Computed values

## SiMe3(NEt2) adsorbed on amorphous SiO2 with 2.1 OSiMe3 and 2.1 OH per nm², coverage 0.69 per nm², intact
r²SCAN+rVV10 results
remark: not checked against measurements; one small patch, and a learned potential made the glass; the surface is metastable, as it has a lower form
adsorption energy (negative if bound): -0.66 eV